First-principles data

Zn6SSe2Te3 (Pm, monoclinic) by r2SCAN+D4 -> directionally averaged hole effective mass (harmonic mean) 0.273 m₀